r2SCAN, without spin-orbit coupling, averaged at 300 K, over all directions predicts that ZrGeO4 in I41/a has a ⟨mh*⟩ of 3.29 m0.
r2SCAN+U gives NaNiIO6 in P312 a bulk modulus B0 of 70 GPa.